PH4I (P4/nmm), atomically thin sheet, N = 3 layers by rVV10 → IP 6.7 eV